## amorphous GeSe, reaction Ge-Se + NH3 → Ge-NH2 + H-Se of one molecule with one Ge-Se bond, at one 2.5 Å bond picked for a low transition state, with the attacked Ge bonded to 2 Se, and the leaving Se to 2 Ge at an angle of 93° to the bond, in the product
r²SCAN+rVV10 results
remark: a learned potential made the glass; the attacked bond doesn't fully break
Ge–Se distance for the scissile bond (attacked to departing atom): 2.83 Å
internuclear distance r between the attacked germanium and the nitrogen of the attacking molecule: 1.83 Å
r(N_mol···H_transferred): 3.05 Å
distance of the transferred hydrogen atom from the leaving selenium atom: 1.48 Å